DFT results

r2SCAN+rVV10 gives Hg<sub>3</sub>GeTe<sub>2</sub>F<sub>6</sub> (C2/m, no. 12) a number of electrons in occupied 5s states per Te atom of 1.9, a normalized first moment of the occupied Te 5s projected density of states about the VBM of -10.33 eV, a number of electrons in occupied 5p states per Te atom of 4.4, a normalized first moment of the occupied Te 5p projected density of states about the VBM of -1.60 eV, a number of electrons in occupied 2p states per F atom of 5.7 and a normalized first moment of the occupied F 2p projected density of states about the VBM of -3.09 eV.